Computed values

crystal  symmetry  system  theory  remark  result  measured
AlAs₂Ga₂P  Imm2  (100) surface, 6.0 Å film  HSE06@PBE  -  electron affinity 4.61 eV  -
ordered Mg₀.₅Zn₀.₅O  P3m1  neutral interstitial Li atom, under +1.5% of biaxial strain in the (0001) plane, 36-atom cell, from the pure elements  GGA-PBE  doubtful: it includes the strain energy of another functional's geometry  formation enthalpy 1.03 eV  -
Co₂FeNi  I4̄m2  neutral vacant Co site (site 1 of 2), 32-atom cell, from the pure elements  GGA-PBE  doubtful: it includes the strain energy of another functional's geometry  formation enthalpy 1.65 eV  -
CoPd  R3̄m  (112̄0) surface, 6.7 Å film  MEAM (force field)  -  surface energy γ 2.04 J/m²  -
B31 NiSi  -  (001) surface, 11.3 Å film  GGA-PBE  -  N(E) within ~0.2 eV of EF 0.405 states/eV per atom  -
AsBiSb₆Se₁₂  Pm  -  MACE-MPA-0+D3(BJ) (machine-learned potential)  -  heat of formation -0.30 eV per atom  -
MoNbW  Fmm2  (100) surface, 8.0 Å film  GGA-PBE  -  surface energy γ 3.26 J/m²  -
ordered Al₀.₂₅Ga₀.₇₅N  Cm  (010) surface, 6.3 Å film  HSEsol  -  electron affinity 3.43 eV  -
AlIn₂N₄Sc  Cm  (010) surface, 5.1 Å film  r²SCAN  -  ionization potential (IP) 4.94 eV  -
ordered Mg₀.₂Zn₀.₈O  R3m  neutral vacant O site (site 3 of 5), 30-atom cell, from the pure elements  LDA  -  formation enthalpy 4.81 eV  -
S₂Sn  -  As at the S position in a sheet, 1 in 24  GGA-PBE  doubtful  energy of substitution 2.07 eV  -
GeSSnTe  Amm2  sheet, 1 layer  LDA  -  computed band-gap energy 0.54 eV  -
ordered Hf₀.₅Zr₀.₅N  P6̄m2  (112̄0) surface, 7.8 Å film  LDA  -  avg. NN distance rNN 2.142 Å; height difference between the highest and lowest nuclei in the film 6.229 Å; minimum distance between any two atoms 2.055 Å  -
InS  P63/mmc  sheet, 4 layers  r²SCAN+D4  -  computed band-gap energy 1.49 eV  bulk InS (β, orthorhombic, Pnnm): band gap 2.07 eV (indirect)
Al₅GaN₆  P31m  -  GGA-PBE  -  bulk modulus B0 191 GPa  -
ordered CdS₀.₅Se₀.₅  P3m1  (112̄0) surface, 6.3 Å film  GGA-PBEsol  -  ionization potential (IP) 5.95 eV  -
NbO₄Y  P2/c  -  GGA-PBEsol  -  bulk modulus B0 161 GPa  -
ordered Cd₀.₇₅Zn₀.₂₅Cl₂  C2/m  -  PBE+D3(BJ)  -  heat of formation -1.19 eV per atom  -
Al₂CuTi₃  P2/m  (001) surface, 13.6 Å film  GGA-PBEsol  -  total magnetic moment per atom 0.20 μ_B/atom  -
hexagonal close-packed Li  -  W substitutional, 1 in 48  GGA-PBEsol  -  energy of substitution 4.41 eV  -
Al₂GaP₃  Imm2  (100) surface, 7.7 Å film  r²SCAN  -  ionization potential (IP) 5.93 eV  -
CuF₄Na₂  P2₁/c  -  SevenNet-0 (machine-learned potential)  -  heat of formation -2.23 eV per atom  -
Al₃AsPSb  P3m1  neutral vacant As site, 24-atom cell  PBEsol+D3  doubtful: the moment doesn't fit the electron count, so bands are partly filled on this k-mesh  M_tot per cell 0.767 μB; largest local magnetic moment (spin contribution) 0.038 μB  -
ordered Sn₀.₅Si₀.₅O₂  P2₁  N at the O position (site 3 of 8), 1 in 16  SevenNet-0 (machine-learned potential)  doubtful  energy of substitution 5.36 eV  -
B1 CGe  -  -  r²SCAN+D3(BJ)  -  computed band-gap energy 0.00 eV  -
Ga₂InSb₃  Cm  (010) surface, 13.5 Å film  GGA-PBEsol  -  electron affinity 3.84 eV  -
MgPbSSe  R3m  -  GGA-PBE  without LO-TO splitting  highest optical phonon frequency at Γ 223 1/cm  -
ZnI2  -  Br substituting for I in a sheet, 1 in 24  PET-OMat-S (machine-learned potential)  -  energy of substitution -0.45 eV  -
NbO₅Ta  Cm  (010) surface, 9.6 Å film  GGA-PBE  doubtful: it includes the strain energy of another functional's geometry  surface energy γ 0.62 J/m²  -
Ge₃O₁₆SiSn₄  Imm2  -  r²SCAN+rVV10  -  atomic volume 10.4 Å3/atom  -
Ce2NAs  R-3m  (11-20) surface, 3.8 Å film  r²SCAN  doubtful  N(E) within ~0.2 eV of EF 4.098 states/eV per atom  -
Ga₂GeMgN₄  I4̄  Sc at the Ga position (site 2 of 2), 1 in 10  HSEsol  -  computed largest spacing between adjacent energy levels near the Fermi level 3.280 eV; computed energy gap between occupied and unoccupied states 3.280 eV  -